Calculated properties

At the DFT (r2SCAN) level, Co3RhGe4 [R3, no. 146] shows a cell volume per atom of 13 Å³ per atom.
At the DFT (r2SCAN) level, YPdH3 [Cmcm, no. 63] shows a cell volume per atom of 10 Å³ per atom.